Al2O3 on As-terminated In0.5Ga0.5As(001), As dangling bond (backed by one As, one Ga and one In) with O in place of the As (charge 0; 1.5 Å into the In0.5Ga0.5As from the interface; nearest its centre are O at 0.0 Å, As at 1.8 Å and In at 2.1 Å) in a stack by PBEsol on HSE06 geometries (remark: atoms' shifts narrowly missed their lab check; one small model of the interface; the alloy is an ordered stand-in) => defect-induced initial-state As 3d core-level shift for one atom 1.8 Å from the defect center 0.20 eV, defect-induced initial-state In 3d core-level shift for one atom 2.1 Å from the defect center -0.24 eV, defect-induced initial-state As 3d core-level shift for one atom 3.3 Å from the defect center -0.14 eV, initial-state Ga 2p core-level shift (CLS) in binding energy due to the defect for a single atom at 3.5 Å from its centre (lower in value of 2 inequivalent sites there) -0.18 eV, initial-state ΔBE(Ga 2p) due to the defect (single atom, higher ΔBE of 2 site types 3.5 Å from defect center) 0.25 eV, defect-induced initial-state In 3d core-level shift for one atom 3.5 Å from the defect center -0.08 eV